Computed values

- Ba2AlNbO6 [Fm-3m]: DFT (r2SCAN) high-frequency dielectric constant 4.53, frequency of the lowest Γ-point optical mode 139 cm^-1, wavenumber of the highest vibrational mode at the Brillouin zone center with TO–LO splitting 761 cm^-1
- BaMg9Pt2(101) [I41/amd]: DFT (r2SCAN) (remark: on the Mg side of (101), S next to Mg, H to Pt) H2S dissociated-state energy with the fragments next to each other (r2SCAN meta-GGA) -2.08 eV
- TiV47Ga15BC16 [Pmm2], spin-restricted: DFT (r2SCAN) E_form -0.49 eV/atom
- W7Mn5Zn2Si22 [P4/mmm]: DFT (r2SCAN) theoretical density 8.35 g/cc, energy relative to the most stable decomposition products 73 meV atom⁻¹, cohesive energy per atom 5.14 eV/atom, density of states at the Fermi energy 0.12 per eV per atom
- KBaHgS2F [Pmmn]: hybrid DFT (HSE06) calculated minimum direct band gap 2.19 eV
- CrB-type NiB(010), spin-restricted: DFT (r2SCAN) workfunction 5.07 eV
- YOCl [Pmmn]: DFT (r2SCAN) magnetization M 0.00 μB per atom
- Cu3As [I-43d], (100) surface: DFT (r2SCAN) workfunction 4.86 eV
- Al17P18H3(11-20) [R3m]: DFT (r2SCAN) E_surf 0.84 J m⁻²
- Zn3BeSe4 [P-4m2]: r2SCAN+rVV10 bulk elastic modulus 71 GPa
- Hf4TlGaPbN2(0001) [P3m1]: DFT (r2SCAN) E_surf 1.11 J m⁻²
- Lu2Sn2O7 [Fd-3m], F on O's site: the study of a defect in HSE06 (with r2SCAN's lattice and size correction) HSE06 donor transition level of the dopant below the conduction-band minimum 0.61 eV, defect acceptor ionization energy EA − EV calculated with HSE06 3.88 eV, HSE06 trap depth of the deepest defect level, relative to the nearest band edge 0.61 eV